Calculations on K₂MoO₆P [Fmm2] with r2SCAN+U yield a distance between the nearest phosphorus and oxygen atoms of 1.54 angstrom, a distance between the nearest molybdenum and oxygen atoms of 1.76 angstrom and a distance between the nearest potassium and oxygen atoms of 2.62 angstrom.
Calculations on Mg₆SrBa [Amm2] with DFT (r2SCAN) yield a Mg–Mg nearest-neighbor distance of 3.10 angstrom, a distance between the nearest strontium and magnesium atoms of 3.61 angstrom and a distance between the nearest barium and magnesium atoms of 3.64 angstrom.
With DFT (r2SCAN), we obtain for AuIr₂Zr₂ [P4/mbm] a distance between the nearest zirconium and iridium atoms of 2.68 angstrom and a distance between the nearest iridium and gold atoms of 2.95 angstrom.
Calculations on Cr₂PbRb₃Br₉ [Cm] with r2SCAN+U+rVV10 yield a distance between the nearest chromium and bromine atoms of 2.51 angstrom, a distance between the nearest lead and bromine atoms of 2.87 angstrom and a distance between the nearest rubidium and bromine atoms of 3.36 angstrom.
Calculations on AuMg₂Sr₈ [C2/m] with DFT (r2SCAN) yield a distance between the nearest strontium and gold atoms of 3.15 angstrom and a distance between the nearest strontium and magnesium atoms of 3.57 angstrom.
Calculations on InAu₄MgY₂ [P4/mmm] with DFT (r2SCAN) yield a distance between the nearest magnesium and gold atoms of 2.96 angstrom, a distance between the nearest yttrium and gold atoms of 2.96 angstrom and a distance between the nearest gold and indium atoms of 3.04 angstrom.
Calculations on Pt4CuZnAl2 [R-3m] with DFT (r2SCAN) yield a distance between the nearest platinum and aluminum atoms of 2.61 angstrom, a distance between the nearest platinum and zinc atoms of 2.61 angstrom and a distance between the nearest platinum and copper atoms of 2.64 angstrom.
With r2SCAN+U+rVV10, we obtain for KPbCrCl6 [P312] a distance between the nearest chromium and chlorine atoms of 2.37 angstrom, a distance between the nearest lead and chlorine atoms of 2.87 angstrom and a distance between the nearest potassium and chlorine atoms of 3.09 angstrom.
Calculations on IrMnSrP₂ [I4̄m2] with DFT (r2SCAN) yield a distance between the nearest iridium and phosphorus atoms of 2.35 angstrom, a distance between the nearest manganese and phosphorus atoms of 2.35 angstrom and a distance between the nearest strontium and phosphorus atoms of 3.27 angstrom.
Calculations on Ba₃Cs₂I₈ [C2/m] with r2SCAN+rVV10 yield a distance between the nearest barium and iodine atoms of 3.40 angstrom and a distance between the nearest cesium and iodine atoms of 3.78 angstrom.
Calculations on Al₅Zn₁₂Ca₂ [R3̄m] with DFT (r2SCAN) yield a Zn–Zn nearest-neighbor distance of 2.57 angstrom, a distance between the nearest zinc and aluminum atoms of 2.59 angstrom, an Al–Al nearest-neighbor distance of 2.61 angstrom and a distance between the nearest calcium and aluminum atoms of 3.14 angstrom.
With r2SCAN+rVV10, we obtain for C₈H₁₂N₆O₇ [P2₁] a distance between the nearest hydrogen and oxygen atoms of 0.98 angstrom, a distance between the nearest hydrogen and nitrogen atoms of 1.01 angstrom, a distance between the nearest carbon and hydrogen atoms of 1.08 angstrom, a distance between the nearest oxygen and nitrogen atoms of 1.22 angstrom, a distance between the nearest carbon and oxygen atoms of 1.26 angstrom and a distance between the nearest carbon and nitrogen atoms of 1.33 angstrom.